Simulation summary

* gas-phase reaction Cr(CO)5(NH3) → Cr(CO)5 + NH3: ωB97M-V//PBE0-D3(BJ) (remark: this method missed its lab check) Gibbs energy of reaction at 500 K and 1 bar 42 kJ/mol, Gibbs energy of reaction at 700 K and 1 bar 13 kJ/mol
* gas-phase reaction AlMeCl2(thf) → AlMeCl2 + THF, thf: tetrahydrofuran: ωB97M-V//PBE0-D3(BJ) (remark: this method missed its lab check) Gibbs energy of reaction at 500 K and 1 bar 42 kJ/mol, Gibbs energy of reaction at 700 K and 1 bar 6 kJ/mol